Calculated properties

Sc5AlIn2N8 (P2) by r2SCAN meta-GGA (remark: doubtful: it includes the strain energy of another functional's geometry) → enthalpy of mixing ΔH_mix from the Cmm2 end members Sc5Al3N8 and Sc5In3N8 17.11 meV atom⁻¹